{"formula": "CaLa2Pd3", "sg": "P4/mmm", "xc": "MVS", "DOS within ~0.4 eV of EF [states/eV per atom]": 0.647}
{"formula": "1T-vanadium disulfide", "xc": "HSE06+D3(BJ)", "DOS within ~0.4 eV of EF [states/eV per atom]": 0.095, "spin polarisation of the electronic states near the Fermi level [%]": 64.32, "largest on-site spin moment [μB]": 1.193}
{"formula": "La2RhZn3", "sg": "Pmm2", "xc": "r2SCAN+rVV10", "DOS within ~0.4 eV of EF [states/eV per atom]": 0.698}
{"formula": "MgSc4RuGa2", "sg": "R-3m", "case": "Vac_Sc^0 (14-fold site), 32 atoms/cell", "xc": "PBEsol", "DOS within ~0.4 eV of EF [states/eV per atom]": 0.502}